Relaxed structures from a DFT study of Sc on Si's site at the C core of the basal 90° Shockley partial in SiC (P63mc)

They can include metastable forms and reference structures, such as a clean host or a free molecule. Learned potentials proposed many of the starting structures, and made any amorphous part.

The defect in the dipole's cell (C448ScSi447, charge +1), relaxed in r2SCAN:
896
Lattice="19.5304 -20.1947 -1.4829 17.7455 20.1947 1.5496 0 0 12.3107" pbc="T T T"
C 7.016 -2.946 -0.103
Si 5.291 -2.257 -0.087
C 19.098 -17.97 -0.026
Si 20.901 -17.346 -0.023
C 20.983 -15.45 -0.003
C 15.688 -15.424 -0.01
Si 17.465 -14.8 -0.003
Si 22.777 -14.824 0.006
C 17.5 -12.908 0.016
C 22.815 -12.917 0.028
Si 15.739 -12.276 0.016
Si 21.043 -12.285 0.025
C 10.43 -10.417 0.022
C 15.738 -10.398 0.033
C 21.052 -10.389 0.042
Si 13.965 -9.781 0.033
Si 19.273 -9.76 0.042
C 8.649 -7.953 0.003
C 13.944 -7.904 0.049
Si 10.424 -7.365 0.036
C 31.81 -5.315 0.029
Si 6.938 -4.842 -0.042
Si 28.178 -4.583 0.037
C 33.729 -2.81 -0.003
C 28.167 -2.606 0.002
Si 31.962 -2.154 -0.018
Si 26.388 -12.307 0.051
C 26.399 -10.389 0.055
Si 24.619 -9.745 0.052
C 19.251 -7.863 0.059
C 24.615 -7.828 0.066
C 29.973 -7.822 0.053
Si 15.699 -7.26 0.058
Si 21.023 -7.23 0.066
Si 26.398 -7.179 0.067
C 10.418 -5.52 0.058
C 15.648 -5.377 0.081
C 20.97 -5.338 0.086
C 26.383 -5.256 0.081
Si 12.14 -4.822 0.078
Si 17.395 -4.728 0.087
Si 22.738 -4.694 0.094
C 12.081 -2.933 0.12
C 17.28 -2.835 0.11
C 22.624 -2.798 0.122
Si 10.311 -2.412 0.139
Si 15.484 -2.22 0.118
Si 20.795 -2.188 0.115
Si 26.231 -2.086 0.131
C 15.25 -0.335 0.141
C 20.583 -0.304 0.133
Si 18.771 0.324 0.123
Si 13.416 0.278 0.186
Si 24.048 0.375 0.19
C 25.858 -0.221 0.3
C 9.81 -0.567 0.395
C 8.288 -0.583 1.213
C 29.601 -0.198 1.306
Si 4.71 0.284 1.397
Si 31.409 0.393 1.433
C 4.934 2.187 1.45
Si 6.784 2.803 1.449
Si 18.245 -17.332 1.515
C 23.654 -15.465 1.544
C 18.327 -15.441 1.533
Si 14.835 -14.774 1.531
Si 20.111 -14.811 1.539
Si 7.767 -7.347 1.534
C 7.779 -5.489 1.514
C 4.424 -2.895 1.465
C 30.993 -2.758 1.533
Si 7.885 -2.381 1.457
Si 2.703 -2.213 1.465
Si 34.664 -2.187 1.53
Si 29.203 -2.062 1.503
C 2.88 -0.317 1.452
C 34.865 -0.292 1.497
Si 36.675 0.333 1.511
C 31.583 2.276 1.503
Si 33.362 2.885 1.517
Si 28.168 3.026 1.528
C 6.811 4.713 1.517
C 28.18 4.869 1.542
Si 29.95 5.454 1.541
Si 10.431 10.441 1.545
C 15.799 12.31 1.532
C 21.101 12.284 1.535
Si 17.584 12.931 1.529
Si 22.874 12.89 1.535
Si 12.242 12.974 1.53
C 17.642 14.824 1.509
C 22.911 14.769 1.511
Si 14.097 15.484 1.506
Si 19.434 15.451 1.505
C 19.549 17.348 1.476
Si 17.805 17.995 1.476
C 14.857 -12.895 1.551
C 20.151 -12.912 1.56
C 25.485 -12.929 1.586
Si 13.093 -12.271 1.552
Si 18.385 -12.282 1.559
Si 23.711 -12.289 1.574
C 13.089 -10.408 1.567
C 18.389 -10.394 1.576
C 23.724 -10.384 1.587
Si 11.315 -9.809 1.565
Si 16.615 -9.765 1.576
Si 21.942 -9.753 1.585
Si 27.292 -9.745 1.597
C 11.305 -7.949 1.575
C 16.591 -7.876 1.594
C 21.928 -7.848 1.602
C 27.296 -7.816 1.603
Si 13.056 -7.3 1.588
Si 18.354 -7.243 1.601
Si 23.706 -7.21 1.607
Si 29.079 -7.173 1.591
C 13.021 -5.425 1.613
C 18.298 -5.355 1.621
C 23.666 -5.309 1.626
C 29.091 -5.236 1.578
Si 9.545 -4.92 1.594
Si 14.754 -4.753 1.623
Si 20.055 -4.714 1.628
Si 30.922 -4.663 1.565
Si 25.445 -4.649 1.63
Si 18.128 -2.202 1.649
C 10.499 2.094 1.636
C 15.938 2.202 1.642
C 21.253 2.23 1.642
C 26.434 2.389 1.637
Si 12.296 2.771 1.639
Si 17.701 2.838 1.634
Si 22.987 2.881 1.642
C 12.239 4.676 1.601
C 17.616 4.726 1.608
C 22.923 4.761 1.609
Si 8.626 5.303 1.562
Si 14.021 5.332 1.601
Si 19.379 5.366 1.605
Si 24.664 5.433 1.595
C 8.637 7.234 1.557
C 13.994 7.241 1.578
C 19.34 7.257 1.582
C 24.644 7.3 1.577
C 29.955 7.319 1.56
Si 12.207 7.871 1.57
Si 17.559 7.88 1.577
Si 22.869 7.895 1.578
Si 28.181 7.922 1.562
C 12.208 9.784 1.552
C 17.551 9.77 1.557
C 22.857 9.766 1.562
Si 15.776 10.408 1.551
Si 21.089 10.398 1.556
Si 26.398 10.379 1.564
C 9.559 -3.091 1.652
C 14.65 -2.859 1.652
C 19.938 -2.82 1.651
C 25.355 -2.746 1.667
Si 12.863 -2.26 1.669
Si 23.49 -2.161 1.666
C 12.548 -0.38 1.741
C 17.922 -0.316 1.662
C 23.23 -0.28 1.715
Si 16.103 0.309 1.671
Si 21.421 0.34 1.676
Si 10.651 0.19 1.855
Si 26.614 0.548 1.874
Si 7.471 0.217 2.737
Si 28.839 0.555 2.813
C 5.597 -0.362 2.902
Si 6.931 -4.854 3.043
C 7.003 -2.986 2.994
Si 5.324 -2.254 2.982
C 32.22 -0.264 2.985
Si 2.046 0.323 2.984
Si 34.03 0.352 3.031
C 7.677 2.117 2.981
C 2.232 2.216 2.998
C 29.008 2.394 3.045
Si 4.054 2.83 2.989
Si 30.769 2.949 3.048
Si 5.926 5.352 3.046
C 14.973 14.842 3.048
C 20.285 14.802 3.048
Si 22.065 15.416 3.048
Si 16.777 15.465 3.044
C 16.888 17.363 3.021
C 19.097 -17.969 3.054
Si 20.899 -17.343 3.055
C 15.688 -15.424 3.067
C 20.981 -15.449 3.077
Si 17.464 -14.8 3.074
Si 22.775 -14.824 3.083
C 17.499 -12.908 3.094
C 22.813 -12.918 3.107
Si 15.738 -12.275 3.093
Si 21.042 -12.285 3.103
Si 26.388 -12.308 3.128
C 10.429 -10.417 3.1
C 15.737 -10.397 3.11
C 21.052 -10.389 3.12
C 26.4 -10.39 3.133
Si 13.965 -9.78 3.109
Si 19.273 -9.76 3.119
Si 24.619 -9.746 3.13
C 8.649 -7.951 3.079
C 13.944 -7.902 3.124
C 19.252 -7.863 3.136
C 24.615 -7.828 3.143
C 29.973 -7.823 3.131
Si 10.422 -7.358 3.111
Si 15.699 -7.26 3.134
Si 21.023 -7.231 3.143
Si 26.399 -7.179 3.145
C 10.414 -5.51 3.132
C 31.81 -5.315 3.107
Si 28.178 -4.583 3.115
C 33.728 -2.81 3.075
C 28.167 -2.606 3.08
Si 31.961 -2.154 3.059
C 34.201 2.239 3.055
Si 9.535 2.697 3.134
C 9.527 4.633 3.118
C 14.937 4.71 3.145
C 20.278 4.737 3.148
C 25.548 4.832 3.135
C 30.812 4.817 3.075
Si 11.32 5.3 3.13
Si 16.71 5.353 3.142
Si 22.03 5.384 3.143
Si 27.302 5.469 3.091
C 11.312 7.225 3.109
C 16.673 7.252 3.12
C 21.997 7.267 3.12
C 27.296 7.326 3.1
Si 9.531 7.871 3.096
Si 14.886 7.873 3.114
Si 20.22 7.884 3.117
Si 25.52 7.914 3.112
C 9.538 9.794 3.085
C 14.883 9.774 3.094
C 20.208 9.767 3.098
C 25.512 9.772 3.104
Si 13.106 10.418 3.088
Si 18.438 10.403 3.092
Si 23.738 10.387 3.098
C 13.126 12.331 3.072
C 18.456 12.298 3.071
C 23.74 12.259 3.079
Si 14.92 12.945 3.067
Si 20.233 12.916 3.07
C 15.647 -5.376 3.156
C 20.97 -5.338 3.163
C 26.383 -5.256 3.158
Si 12.14 -4.82 3.155
Si 17.394 -4.728 3.163
Si 22.738 -4.694 3.171
C 12.083 -2.935 3.2
C 17.28 -2.835 3.185
C 22.625 -2.798 3.2
Si 10.319 -2.404 3.22
Si 15.482 -2.219 3.191
Si 20.796 -2.188 3.192
Si 26.231 -2.086 3.208
C 15.249 -0.334 3.215
C 20.584 -0.303 3.21
Si 18.772 0.324 3.198
C 13.243 2.171 3.188
C 18.608 2.215 3.177
C 23.87 2.261 3.188
Si 15.018 2.818 3.176
Si 20.357 2.853 3.176
Si 25.57 2.974 3.173
Si 13.413 0.278 3.254
Si 24.047 0.376 3.267
C 25.859 -0.221 3.377
C 9.888 -0.57 3.519
C 8.302 -0.548 4.173
C 29.596 -0.197 4.383
C 4.432 -2.877 4.535
Si 7.887 -2.385 4.511
Si 2.708 -2.214 4.538
C 2.918 -0.318 4.508
Si 4.748 0.294 4.46
Si 31.407 0.394 4.51
C 4.933 2.186 4.523
Si 6.773 2.778 4.521
C 17.982 19.892 4.54
Si 18.243 -17.33 4.593
C 23.656 -15.469 4.62
C 18.326 -15.44 4.611
Si 14.835 -14.774 4.609
Si 20.11 -14.81 4.617
C 14.857 -12.894 4.629
C 20.15 -12.911 4.638
Si 13.093 -12.271 4.629
Si 18.384 -12.282 4.637
C 13.089 -10.408 4.643
Si 11.315 -9.808 4.641
C 11.305 -7.948 4.649
Si 7.768 -7.352 4.613
C 7.781 -5.498 4.594
Si 30.922 -4.663 4.643
C 30.991 -2.757 4.611
Si 34.663 -2.187 4.61
Si 29.201 -2.063 4.581
C 34.863 -0.292 4.578
Si 36.672 0.335 4.593
C 31.582 2.277 4.581
Si 33.361 2.886 4.595
Si 28.168 3.025 4.605
C 6.817 4.686 4.58
C 28.18 4.868 4.62
Si 8.625 5.292 4.639
Si 29.95 5.454 4.618
C 8.636 7.225 4.634
C 29.954 7.319 4.637
Si 12.205 7.866 4.646
Si 28.181 7.923 4.64
C 12.207 9.78 4.629
C 17.551 9.771 4.635
C 22.857 9.766 4.639
Si 10.431 10.44 4.623
Si 15.777 10.408 4.629
Si 21.089 10.396 4.634
Si 26.398 10.381 4.641
C 15.799 12.31 4.609
C 21.099 12.281 4.613
Si 17.584 12.931 4.607
Si 22.871 12.885 4.614
Si 12.242 12.974 4.608
C 17.641 14.824 4.587
C 22.907 14.757 4.592
Si 14.097 15.484 4.584
Si 19.432 15.45 4.583
C 19.544 17.346 4.559
Si 17.802 17.995 4.558
C 25.488 -12.94 4.66
Si 23.712 -12.293 4.65
C 18.389 -10.394 4.654
C 23.725 -10.387 4.664
Si 16.615 -9.765 4.653
Si 21.942 -9.754 4.663
Si 27.292 -9.744 4.674
C 16.591 -7.876 4.67
C 21.928 -7.849 4.679
C 27.296 -7.816 4.68
Si 13.057 -7.301 4.664
Si 18.354 -7.243 4.678
Si 23.707 -7.21 4.685
Si 29.08 -7.173 4.668
C 13.023 -5.428 4.688
C 18.298 -5.355 4.698
C 23.666 -5.309 4.704
C 29.091 -5.236 4.655
Si 9.543 -4.919 4.67
Si 14.756 -4.754 4.699
Si 20.056 -4.714 4.705
Si 25.445 -4.649 4.708
C 9.556 -3.088 4.731
C 14.657 -2.861 4.729
C 19.939 -2.82 4.728
C 25.355 -2.746 4.744
Si 12.873 -2.262 4.744
Si 18.13 -2.202 4.725
Si 23.49 -2.161 4.743
C 17.925 -0.316 4.737
Si 16.109 0.309 4.744
C 10.511 2.088 4.719
C 15.941 2.202 4.718
C 21.253 2.229 4.72
C 26.434 2.388 4.715
Si 12.304 2.771 4.716
Si 17.702 2.838 4.711
Si 22.987 2.881 4.72
C 12.238 4.674 4.678
C 17.617 4.726 4.686
C 22.923 4.761 4.686
Si 14.021 5.332 4.678
Si 19.38 5.366 4.682
Si 24.664 5.433 4.673
C 13.993 7.241 4.655
C 19.341 7.258 4.66
C 24.644 7.3 4.654
Si 17.559 7.88 4.655
Si 22.869 7.895 4.656
C 12.58 -0.379 4.826
C 23.231 -0.28 4.793
Si 21.421 0.34 4.754
Si 10.71 0.189 4.948
Si 26.612 0.549 4.949
Si 7.488 0.219 5.795
Si 28.841 0.556 5.894
C 5.619 -0.358 5.973
C 19.098 -17.969 6.129
Si 20.901 -17.343 6.132
C 15.688 -15.424 6.145
Si 6.935 -4.855 6.117
C 7.013 -2.982 6.065
Si 5.333 -2.254 6.058
Si 31.96 -2.154 6.137
C 32.217 -0.264 6.063
Si 2.072 0.322 6.053
Si 34.026 0.353 6.109
C 7.683 2.113 6.053
C 2.237 2.214 6.074
C 34.199 2.24 6.133
C 29.008 2.394 6.123
Si 4.054 2.827 6.068
Si 30.769 2.949 6.126
Si 5.929 5.338 6.118
C 13.126 12.33 6.149
C 18.457 12.299 6.149
Si 14.92 12.944 6.145
Si 20.234 12.918 6.148
C 14.973 14.842 6.126
C 20.287 14.806 6.126
Si 22.068 15.421 6.121
Si 16.776 15.465 6.123
C 16.887 17.363 6.101
C 20.981 -15.449 6.153
Si 17.464 -14.8 6.152
Si 22.776 -14.826 6.161
C 17.499 -12.908 6.172
C 22.814 -12.919 6.184
Si 15.738 -12.276 6.171
Si 21.042 -12.285 6.181
Si 26.389 -12.308 6.203
C 10.43 -10.418 6.176
C 15.738 -10.398 6.188
C 21.052 -10.39 6.198
C 26.4 -10.391 6.209
Si 13.966 -9.781 6.186
Si 19.273 -9.76 6.197
Si 24.619 -9.746 6.207
C 8.651 -7.955 6.157
C 13.945 -7.905 6.2
C 19.251 -7.863 6.214
C 24.615 -7.828 6.221
C 29.973 -7.823 6.208
Si 10.423 -7.361 6.186
Si 15.7 -7.261 6.211
Si 21.023 -7.231 6.221
Si 26.399 -7.179 6.222
C 10.417 -5.513 6.206
C 15.651 -5.378 6.232
C 20.97 -5.338 6.241
C 26.383 -5.256 6.236
C 31.809 -5.315 6.185
Si 12.145 -4.826 6.229
Si 17.397 -4.729 6.24
Si 22.738 -4.694 6.249
Si 28.178 -4.584 6.192
C 33.726 -2.81 6.153
C 28.167 -2.607 6.158
Si 9.547 2.695 6.211
C 9.529 4.629 6.196
C 14.938 4.711 6.222
C 20.278 4.737 6.226
C 25.548 4.831 6.213
C 30.812 4.817 6.152
Si 11.321 5.299 6.208
Si 16.711 5.354 6.219
Si 22.03 5.383 6.221
Si 27.302 5.469 6.169
C 11.311 7.222 6.187
C 16.673 7.252 6.197
C 21.997 7.267 6.198
C 27.296 7.326 6.177
Si 9.531 7.868 6.173
Si 14.886 7.873 6.191
Si 20.22 7.884 6.195
Si 25.521 7.914 6.189
C 9.538 9.792 6.162
C 14.883 9.773 6.171
C 20.208 9.767 6.176
C 25.512 9.772 6.181
Si 13.106 10.417 6.165
Si 18.438 10.404 6.17
Si 23.738 10.385 6.176
C 23.74 12.256 6.157
C 12.093 -2.94 6.273
C 17.286 -2.836 6.262
C 22.625 -2.798 6.278
Si 10.33 -2.416 6.292
Si 15.493 -2.221 6.266
Si 20.795 -2.188 6.27
Si 26.232 -2.087 6.286
C 15.268 -0.335 6.292
C 20.584 -0.304 6.288
Si 13.447 0.278 6.329
Si 18.771 0.323 6.277
Si 24.048 0.376 6.344
C 13.251 2.17 6.266
C 18.608 2.215 6.255
C 23.87 2.261 6.265
Si 15.023 2.82 6.253
Si 20.357 2.853 6.253
Si 25.57 2.974 6.251
C 25.863 -0.221 6.456
C 9.898 -0.58 6.586
C 8.338 -0.563 7.197
C 29.595 -0.197 7.462
Si 4.769 0.294 7.546
C 4.441 -2.873 7.612
Si 7.901 -2.395 7.58
Si 2.713 -2.215 7.616
C 2.935 -0.319 7.586
Si 31.407 0.395 7.59
C 4.94 2.184 7.603
Si 6.774 2.78 7.601
C 19.551 17.349 7.635
Si 17.806 17.995 7.634
C 17.999 19.892 7.612
Si 18.245 -17.331 7.67
C 23.657 -15.469 7.697
C 18.327 -15.441 7.688
Si 14.835 -14.774 7.687
Si 20.111 -14.811 7.695
C 14.858 -12.894 7.707
C 20.151 -12.912 7.715
C 25.486 -12.932 7.733
Si 13.094 -12.272 7.707
Si 18.384 -12.282 7.715
Si 23.711 -12.29 7.727
C 13.09 -10.408 7.721
C 18.389 -10.394 7.732
C 23.724 -10.385 7.742
Si 11.316 -9.81 7.718
Si 16.615 -9.765 7.731
Si 21.942 -9.753 7.741
C 11.306 -7.951 7.725
C 16.59 -7.876 7.748
Si 7.769 -7.356 7.689
Si 13.06 -7.306 7.74
Si 29.079 -7.173 7.746
C 7.784 -5.501 7.669
C 29.091 -5.236 7.733
Si 9.547 -4.93 7.744
Si 30.922 -4.663 7.721
C 30.991 -2.757 7.689
Si 34.663 -2.187 7.685
Si 29.201 -2.064 7.659
C 34.864 -0.291 7.65
Si 36.673 0.336 7.663
C 31.582 2.277 7.659
Si 33.361 2.886 7.673
Si 28.168 3.025 7.683
C 6.82 4.684 7.657
C 28.18 4.868 7.697
Si 8.628 5.292 7.717
Si 29.95 5.454 7.696
C 8.636 7.224 7.712
C 13.993 7.241 7.732
C 19.341 7.257 7.737
C 24.645 7.3 7.732
C 29.955 7.319 7.715
Si 12.205 7.866 7.724
Si 17.559 7.88 7.733
Si 22.869 7.895 7.733
Si 28.181 7.922 7.717
C 12.208 9.78 7.706
C 17.551 9.771 7.713
C 22.857 9.764 7.717
Si 10.431 10.44 7.7
Si 15.777 10.408 7.707
Si 21.089 10.396 7.711
Si 26.399 10.378 7.718
C 15.8 12.311 7.687
C 21.1 12.282 7.69
Si 17.584 12.931 7.685
Si 22.872 12.886 7.69
Si 12.242 12.974 7.685
C 17.642 14.825 7.665
C 22.909 14.762 7.668
Si 14.096 15.484 7.661
Si 19.434 15.452 7.66
Si 27.292 -9.745 7.751
C 21.928 -7.849 7.757
C 27.296 -7.816 7.758
Si 18.354 -7.243 7.756
Si 23.706 -7.21 7.763
C 13.03 -5.436 7.76
C 18.298 -5.355 7.776
C 23.666 -5.309 7.782
Si 14.762 -4.758 7.774
Si 20.056 -4.714 7.784
Si 25.445 -4.649 7.786
C 9.569 -3.098 7.804
C 14.67 -2.865 7.802
C 19.939 -2.821 7.806
C 25.355 -2.745 7.822
Si 12.892 -2.272 7.814
Si 18.13 -2.203 7.804
Si 23.49 -2.161 7.821
C 17.926 -0.317 7.818
Si 16.111 0.308 7.827
Si 21.421 0.34 7.832
C 10.52 2.078 7.795
C 15.941 2.201 7.798
C 21.253 2.229 7.798
C 26.435 2.388 7.793
Si 12.311 2.773 7.793
Si 17.703 2.838 7.79
Si 22.987 2.881 7.798
C 12.24 4.674 7.756
C 17.617 4.726 7.763
C 22.923 4.761 7.764
Si 14.023 5.333 7.755
Si 19.38 5.366 7.76
Si 24.664 5.433 7.75
C 12.611 -0.385 7.887
C 23.232 -0.28 7.871
Si 10.771 0.176 7.995
Si 26.612 0.549 8.03
Si 7.513 0.244 8.823
Si 28.842 0.556 8.975
C 7.018 -2.989 9.131
Si 5.339 -2.259 9.144
C 5.653 -0.361 9.072
C 32.22 -0.264 9.14
Si 2.057 0.323 9.121
C 7.694 2.116 9.144
C 2.239 2.214 9.149
C 19.099 -17.97 9.206
Si 20.902 -17.346 9.21
C 20.983 -15.451 9.231
C 15.688 -15.424 9.223
Si 17.464 -14.8 9.23
Si 22.778 -14.825 9.239
C 17.5 -12.908 9.25
Si 15.738 -12.276 9.249
C 8.651 -7.954 9.235
Si 6.938 -4.867 9.192
C 33.728 -2.81 9.23
C 28.167 -2.606 9.236
Si 31.961 -2.154 9.215
Si 34.03 0.352 9.185
C 34.2 2.24 9.209
C 29.008 2.395 9.201
Si 4.061 2.825 9.153
Si 30.769 2.949 9.205
C 30.812 4.817 9.23
Si 5.927 5.349 9.194
Si 27.302 5.469 9.247
Si 9.532 7.871 9.25
C 9.538 9.794 9.239
C 14.883 9.773 9.248
Si 13.106 10.418 9.242
Si 18.438 10.404 9.248
C 13.126 12.331 9.226
C 18.458 12.3 9.227
C 23.741 12.256 9.233
Si 14.92 12.945 9.222
Si 20.235 12.918 9.225
C 14.973 14.842 9.203
C 20.29 14.807 9.203
Si 22.071 15.422 9.198
Si 16.776 15.465 9.199
C 16.887 17.363 9.175
C 22.815 -12.918 9.261
Si 21.043 -12.285 9.258
Si 26.388 -12.307 9.281
C 10.43 -10.418 9.255
C 15.738 -10.398 9.266
C 21.052 -10.389 9.275
C 26.399 -10.39 9.287
Si 13.965 -9.781 9.265
Si 19.273 -9.76 9.275
Si 24.619 -9.745 9.285
C 13.944 -7.904 9.281
C 19.251 -7.863 9.292
C 24.615 -7.828 9.299
C 29.973 -7.822 9.286
Si 10.426 -7.367 9.263
Si 15.699 -7.261 9.29
Si 21.023 -7.231 9.299
Si 26.398 -7.179 9.3
C 10.425 -5.519 9.281
C 15.649 -5.377 9.313
C 20.97 -5.338 9.319
C 26.383 -5.256 9.314
C 31.81 -5.315 9.262
Si 12.161 -4.843 9.305
Si 17.396 -4.729 9.319
Si 22.738 -4.694 9.326
Si 28.178 -4.583 9.27
C 12.133 -2.968 9.344
C 17.283 -2.836 9.342
Si 15.488 -2.222 9.349
Si 20.795 -2.188 9.348
C 13.247 2.169 9.345
C 18.608 2.215 9.334
C 23.87 2.261 9.343
Si 9.556 2.7 9.288
Si 15.022 2.818 9.332
Si 20.358 2.853 9.331
Si 25.57 2.974 9.33
C 9.531 4.632 9.273
C 14.938 4.71 9.3
C 20.278 4.737 9.304
C 25.548 4.831 9.29
Si 11.323 5.301 9.286
Si 16.711 5.354 9.297
Si 22.03 5.383 9.299
C 11.312 7.224 9.265
C 16.673 7.252 9.274
C 21.997 7.267 9.276
C 27.296 7.326 9.255
Si 14.886 7.873 9.268
Si 20.22 7.884 9.273
Si 25.521 7.913 9.267
C 20.208 9.767 9.253
C 25.512 9.771 9.259
Si 23.738 10.384 9.253
C 22.625 -2.798 9.355
Si 10.387 -2.472 9.354
Si 26.231 -2.086 9.364
C 15.26 -0.337 9.376
C 20.584 -0.304 9.367
Si 13.434 0.278 9.413
Si 18.772 0.323 9.356
Si 24.048 0.376 9.423
C 25.862 -0.221 9.534
C 10.004 -0.642 9.57
C 8.556 -0.705 9.981
C 29.6 -0.197 10.54
Si 7.944 -2.456 10.639
C 2.895 -0.32 10.643
Si 4.722 0.283 10.646
Si 18.245 -17.332 10.747
C 7.787 -5.496 10.748
C 4.429 -2.889 10.678
Si 2.706 -2.216 10.687
Si 29.202 -2.063 10.737
C 34.866 -0.292 10.728
Si 36.676 0.334 10.741
Si 31.409 0.394 10.667
C 4.946 2.181 10.688
C 31.583 2.277 10.736
Si 6.789 2.813 10.712
C 6.815 4.713 10.724
C 17.642 14.824 10.741
C 22.911 14.758 10.744
Si 14.097 15.484 10.739
Si 19.433 15.451 10.737
C 19.546 17.348 10.707
Si 17.804 17.995 10.708
C 17.99 19.892 10.68
C 23.657 -15.467 10.774
C 18.327 -15.441 10.766
Si 14.835 -14.775 10.765
Si 20.112 -14.812 10.772
C 14.858 -12.895 10.784
C 20.151 -12.912 10.793
C 25.487 -12.932 10.814
Si 13.094 -12.272 10.785
Si 18.385 -12.282 10.792
Si 23.712 -12.29 10.805
C 13.09 -10.408 10.8
C 18.389 -10.394 10.809
C 23.724 -10.384 10.819
Si 11.315 -9.81 10.797
Si 16.615 -9.765 10.809
Si 21.942 -9.753 10.818
Si 27.292 -9.744 10.829
C 11.305 -7.95 10.806
C 16.59 -7.876 10.827
C 21.928 -7.848 10.835
C 27.296 -7.815 10.836
Si 7.769 -7.354 10.769
Si 13.058 -7.305 10.823
Si 18.353 -7.243 10.834
Si 23.706 -7.21 10.84
Si 29.079 -7.173 10.824
C 13.026 -5.433 10.849
C 29.091 -5.236 10.811
Si 9.559 -4.944 10.826
Si 30.922 -4.663 10.798
C 30.992 -2.758 10.766
Si 34.664 -2.187 10.763
Si 33.362 2.885 10.75
Si 28.168 3.025 10.762
C 12.238 4.674 10.834
C 17.616 4.726 10.841
C 22.923 4.761 10.842
C 28.18 4.869 10.775
Si 8.631 5.303 10.797
Si 14.022 5.332 10.833
Si 19.379 5.366 10.838
Si 24.664 5.433 10.828
Si 29.95 5.454 10.774
C 8.638 7.232 10.787
C 13.994 7.24 10.81
C 19.341 7.257 10.815
C 24.645 7.3 10.81
C 29.955 7.319 10.793
Si 12.208 7.871 10.801
Si 17.559 7.88 10.81
Si 22.869 7.895 10.811
Si 28.181 7.922 10.795
C 12.208 9.783 10.783
C 17.551 9.771 10.79
C 22.857 9.765 10.795
Si 10.431 10.441 10.777
Si 15.777 10.408 10.784
Si 21.089 10.396 10.789
Si 26.398 10.378 10.797
C 15.799 12.31 10.765
C 21.1 12.282 10.768
Si 17.584 12.931 10.762
Si 22.872 12.883 10.767
Si 12.242 12.974 10.763
C 18.297 -5.355 10.855
C 23.666 -5.309 10.859
Si 14.758 -4.756 10.857
Si 20.055 -4.714 10.862
Si 25.445 -4.649 10.863
C 9.602 -3.12 10.873
C 14.66 -2.863 10.888
C 19.938 -2.82 10.884
C 25.355 -2.746 10.9
Si 12.877 -2.271 10.903
Si 18.128 -2.202 10.883
Si 23.49 -2.161 10.899
C 17.924 -0.317 10.896
C 23.231 -0.28 10.949
Si 16.107 0.309 10.908
Si 21.421 0.34 10.91
C 10.498 2.083 10.871
C 15.939 2.201 10.876
C 21.253 2.229 10.875
C 26.434 2.389 10.871
Si 12.302 2.77 10.872
Si 17.702 2.838 10.868
Si 22.987 2.88 10.876
C 12.571 -0.385 10.976
Si 10.697 0.185 11.087
Si 26.615 0.548 11.11
Sc 7.482 0.176 11.8
Si 28.84 0.555 12.05
C 5.413 -0.423 12.178
C 32.222 -0.264 12.218
Si 2.061 0.317 12.211
C 2.237 2.211 12.227
C 7.713 2.29 12.243
Si 4.058 2.826 12.232
Si 34.031 0.352 12.263
C 34.201 2.24 12.287
C 29.008 2.395 12.279
Si 30.769 2.949 12.282
C 30.812 4.817 12.308
Si 5.93 5.348 12.279
Si 27.302 5.469 12.325
C 11.319 7.236 12.342
C 27.296 7.326 12.333
Si 9.534 7.873 12.329
Si 14.885 7.873 12.347
Si 25.52 7.914 12.345
C 9.538 9.795 12.317
C 14.883 9.773 12.326
C 20.208 9.767 12.331
C 25.512 9.772 12.337
Si 13.106 10.419 12.32
Si 18.438 10.403 12.326
Si 23.738 10.386 12.331
C 13.126 12.331 12.304
C 18.457 12.299 12.305
C 23.741 12.258 12.312
Si 14.92 12.945 12.3
Si 20.233 12.917 12.303
C 14.973 14.842 12.281
C 20.287 14.804 12.28
Si 22.067 15.418 12.272
Si 16.777 15.465 12.277
C 16.888 17.364 12.253
C 13.241 2.169 12.422
C 18.608 2.215 12.411
C 23.87 2.261 12.421
Si 9.53 2.742 12.373
Si 15.017 2.818 12.41
Si 20.357 2.853 12.409
Si 25.57 2.974 12.407
C 9.551 4.668 12.351
C 14.936 4.71 12.378
C 20.278 4.737 12.382
C 25.548 4.832 12.368
Si 11.329 5.316 12.365
Si 16.709 5.353 12.375
Si 22.03 5.384 12.377
C 16.672 7.252 12.352
C 21.997 7.267 12.354
Si 20.22 7.884 12.351
C 17.991 19.89 13.763
